Simulation summary

According to DFT-HSE06, indium on the hafnium site near the interface of a-HfO2 on a-In2O3 (at a depth of 1.3 Å in amorphous HfO2 from interface 1, 6-fold coordinated by O) (remark: one site in one model; a metastable level; not converged with the cell's size; this method missed its lab check) has a thermodynamic charge-state transition energy (0/-1) measured from the valence band top of amorphous In2O3 of 1.13 eV, an EC − Et (0/-1, a-In2O3) of 0.91 eV, a thermodynamic charge-state transition energy (0/-1) measured from the valence band top of amorphous HfO2 of 1.42 eV and an EC − Et (0/-1, a-HfO2) of 4.14 eV.